Computed values

Mg3MnO4 in Cmmm, No. 65, neutral Mg vacancy (site 2 of 2), 32-atom host supercell; r2SCAN meta-GGA; average outward displacement of the defect's nearest neighbors: 0.116 Å; largest host-atom relaxation distance: 0.217 Å